Formula; System; Method; Remark; Eb (positive if bound) for (Lu_Hf–Lu_Hf)[0] from Lu_Hf[0] + Lu_Hf[0] [eV]
monoclinic hafnium oxide; complex formed by a Lu-on-Hf substitution and a Lu-on-Hf substitution; PBE0; the host may rearrange around Lu_Hf–Lu_Hf(0); 1.15